{"formula": "polar o-phase (Pca21) HfO2 (010) film with 6 layers of metal ions and vacuum on both sides", "case": "polar axis c, 2×1 cell, bare, doped with 2 N for O and 1 O vacancy per 53 Å² cell, dopants in the second cation layer at the face with the higher vacuum level before doping", "xc": "r²SCAN+rVV10", "remark": "not checked against measurements", "average bond vector change in regions remote from the dopants [Å]": 0.10}